PET-OMAD-S (machine-learned potential) predicts that monoclinic GeBiInTe4 in P2, No. 3 has a compression modulus of 26 GPa. PBE predicts that cubic ScGe2TaO6 in Fm-3m, No. 225 (under an applied pressure of 4 GPa) has a mean atomic volume of 12.7 A^3/atom. SevenNet-l3i5 (machine-learned potential) gives BaPbSn2O6 in P4/mmm (+0.5% uniaxial strain along [100]) a strain energy Es of 0.240 meV per atom and a stress along the uniaxial loading direction (positive for tension) of 1.060 GPa. rev-vdW-DF2 gives orthorhombic tungstyl chloride (WO2Cl2) in Pmc21, No. 26 (-1% uniaxial strain parallel to [100]) an a-axis length of 7.922 angstrom, a lattice parameter b of 3.871 angstrom, a unit-cell parameter c of 7.667 angstrom, a mass density of 4.051 g/cc, an average nearest-neighbour interatomic distance of 1.996 angstrom and a shortest W nearest-neighbour distance of 1.785 angstrom. As measured, unstrained WO2Cl2 (orthorhombic) has a density of 4.67 g/cm³ (298 K). rVV10 gives In2ClI in Amm2 (+3.6% biaxial strain in the (001) plane) an a-axis length of 4.912 angstrom, a lattice parameter b of 4.858 angstrom, a unit-cell parameter c of 12.15 angstrom, a mass density of 4.492 g/cc, an average nearest-neighbour interatomic distance of 3.017 angstrom and a shortest In nearest-neighbour distance of 2.810 angstrom. MACE-MPA-0 (machine-learned potential) gives rhombohedral Mg5In in R32, No. 155 a ΔEf of -0.04 eV per atom. PET-OMat-S (machine-learned potential) predicts that rhombohedral Na3Fe3PtO8 in R-3m, No. 166 (remark: not the ground state) has a mean atomic volume of 11.9 A^3/atom. MACE-MPA-0 (machine-learned potential) predicts that tetragonal bismuth sesquioxide (Bi2O3) in P-421c, No. 114 has a ΔE (vs. P21/c phase) of 28.17 meV per atom. PBEsol predicts that orthorhombic Nb2CrMnP2 in Pmn21, No. 31 (shear strain of +4.5% between the [100] and [010] directions) has a net magnetic moment μ of 0.46 μB/atom. SevenNet-0 (machine-learned potential) gives rhombohedral NaFe4BiO8 in R3m, No. 160 (remark: not the ground state) a compression modulus of 91 GPa. revPBE+D3(BJ) predicts that trigonal CdZn2S3 in P3m1, No. 156 (-1.2% uniaxial strain parallel to [1-100]) has a computed smallest direct gap of 1.510 eV. HSE06 gives ScSi2NbO8 in I-4m2 a computed smallest direct gap of 4.599 eV.